Simulation summary

hybrid DFT (HSE06) gives a regular As-As bond with added NH near the interface of Al2O3 on As-terminated In0.5Ga0.5As(001) (1.2 Å inside the In0.5Ga0.5As from interface 1, where its top As-terminated (001) surface meets Al2O3) (remark: one site in one model; this method missed its lab check) an isotropic HFCC (75As) of the atom with the largest spin population, charge state +1 of 27.3 MHz.